| Crystal | Symmetry | Case | Method | Defect formation energy [eV] |
|---|---|---|---|---|
| TaNbC2 | P-1 | neutral Ta-site vacancy (site 2 of 2), vs. pure elements, 32 atoms/cell | PBEsol | 5.06 |